{"compound": "thermal atomic layer deposition of Mo on Mo(111) from MoO2I2 and NH3, with MoO2I2 dosed first", "system": "doses: 10 Pa for 2 s then 100 Pa for 10 s, with 5 s purges", "method": "a mean-field microkinetic model on r2SCAN+rVV10//rev-vdW-DF2 (worse than guessing on published processes)", "remark": "this model missed its lab check; a real surface may go on oxidising; saturation is unsure, as dense layers rebuild the surface; no growth of Mo, with solid MoN favoured; that may be false, as this functional puts deposition too far uphill", "net Mo deposition per ALD cycle at 100 °C [atoms/nm²]": 0.00}
{"compound": "MoSi2 thermal ALD using MoCl4 as the first precursor and Si3H8 as the second, on the Mo/Si-terminated tetragonal MoSi2(110) substrate", "system": "doses: 10 Pa for 2 s then 100 Pa for 10 s, with 5 s purges", "method": "a mean-field microkinetic model on RPBE//rev-vdW-DF2 (worse than guessing on published processes)", "remark": "this model missed its lab check; self-limited growth", "net Mo deposition per ALD cycle at 200 °C [atoms/nm²]": 2.8, "net Si deposition per ALD cycle at 200 °C [atoms/nm²]": 5.5}